Calculated properties

Compound & Theory & Unscreened plasma energy ħω_pl [eV] & ⟨v_F²⟩^(1/2) [×10⁶ m/s] & Spin-summed density of states at the Fermi energy [per eV per atom] & λ_e-ph & Electron-phonon coupling parameter for transport & Phonon energy ħω where cumulative λ_tr(ω) reaches λ_tr/2 [meV] \\
\hline
cementite-type Pd₃Si & DFT (r2SCAN) & 2.8 & 0.46 & 0.21 & 0.17 & 0.17 & 13 \\